Compound  Symmetry  Method  Bulk modulus [GPa]
Sc₆Hf₄C₈Bi  P2/m  r2SCAN  142
Rb₂LaPd₅As₂  Cmcm  r2SCAN  42
CuCrP2S6  P21/c  r2SCAN+rVV10  38
SrGeO₂  P2₁/m  PBEsol  76
MnAs₂O₄  P4₂/mbc  r2SCAN+U  56
CaPd5Zn2  I4/mmm  r2SCAN  125
LiBaAl₃N₄  I4/m  r2SCAN  135
Hg₂Ni₂O₇  Fd3̄m  r2SCAN  189
PbTiSnO₆  Pca2₁  r2SCAN+rVV10  181
BaNiGeO  P4/nmm  r2SCAN+rVV10  98
MgBAsO₅  P2₁/c  r2SCAN  183
CsBaSr₂Mg₇Al₉N₁₆  P1  r2SCAN  129